First-principles data

non-crystalline InGaZnO₄ carrying 6.9 OH per nm² of surface, surface Ga atom (bonded to H and 3 O; 1.0 Å below the adsorbate-free surface's top heavy atom) beside reacted B2H6 (split into B2H5 (on O) and H (on Ga)), coverage 0.86 per nm²
functional: PBEsol ΔSCF on r2SCAN+rVV10 geometries
remark: its lab check passed, but had no case like this; one small patch, and a learned potential made the glass; the surface is metastable, as it has a lower form; other products may be lower
core-level Ga 2p3/2 binding-energy shift (relative to the substrate's own line): 0.29 eV

hydroxylated (010) surface of β-Ga₂O₃ with OH densities of 5.8 nm⁻² (terminal) and 5.8 nm⁻² (bridging), Ga atom (in C2H6Ga; bonded to 2 C, and to 2 O of the surface) of the adsorbed product of the step O-H* + GaMe3 → O-GaMe2* + CH4, coverage 0.73 per nm²
functional: HSE06 ΔSCF on r2SCAN+rVV10 geometries
remark: not checked against measurements; the product may have lower forms
core-level Ga 2p3/2 binding-energy shift (relative to Ga bonded to 3 C in gaseous GaMe3): -0.86 eV

GaN(0001), with H on three in four of the top Ga atoms, surface Ga atom (bonded to 3 N; 0.5 Å below the surface's top heavy atom; one of 3 alike)
functional: PBEsol ΔSCF on r2SCAN+rVV10 geometries
remark: its lab check passed, but had no case like this; the slab has an unscreened polarization field; the slab's own field lowers the top's lines by roughly 0.2 eV against the substrate's
core-level Ga 2p3/2 binding-energy shift (relative to the substrate's own line): 0.64 eV

bare (0001)-oriented ruthenium surface, Ga atom (bonded to 3 C, and to 3 Ru of the surface) of intact adsorbed GaEt3, coverage 0.99 per nm²
functional: RPBE ΔSCF on r2SCAN+rVV10 geometries
remark: not checked against measurements; at best metastable, as a reacted form is lower
core-level Ga 2p3/2 binding-energy shift (relative to Ga bonded to 3 C in gaseous GaEt3, after adding the adsorbate-free surface's work function): -1.78 eV